{"compound": "tetragonal intermetallic Sc₂Ag", "space_group": "I4/mmm", "method": "DFT (PBEsol)", "V/N [Å^3/atom]": 21}
{"compound": "orthorhombic sodium gallium germanide Na₄Ga₃Ge", "space_group": "Pmm2", "method": "r2SCAN meta-GGA", "V/N [Å^3/atom]": 26}
{"compound": "tetragonal intermetallic MnFe₄Pt₄Ni", "space_group": "P4mm", "method": "DFT (PBEsol)", "V/N [Å^3/atom]": 13}
{"compound": "monoclinic Ag₂Al₂S₃Te", "space_group": "C2", "method": "PET-MAD-S 1.6 (machine-learned potential)", "V/N [Å^3/atom]": 23}